Computed values

DFT-PBEsol gives the band of the C-H stretch of CH bonded to two C and Hf (5 modes per cell) at the reacting site after the step O-Hf(C5H5)(NMe2)(OH)* + H2O → O-Hf(C5H5)(OH)2* + HNMe2 (earlier: HfCp(NMe2)3 binds at O-H and loses NMe2 as HNMe2, then H2O replaces the grafted group's NMe2 with OH, releasing HNMe2) on low-cristobalite SiO2(101) (single-silanol coverage: 4.9 nm⁻²) (slab model with a cell area of 1.6 nm²) (remark: the product may have lower forms) a mean bond length ⟨r⟩ of the stretching bonds of 1.092 angstrom.